Computed values

ZnCd5O6 [P31m]; CAM-B3LYP (remark: doubtful: it includes the strain energy of another functional's geometry); mixing enthalpy with respect to P63mc ZnO and P63mc CdO 8.913 meV atom⁻¹
ZnCd2O3 [Cmc2_1, no. 36]; CAM-B3LYP (remark: doubtful: it includes the strain energy of another functional's geometry); mixing enthalpy with respect to P63mc ZnO and P63mc CdO 5.388 meV atom⁻¹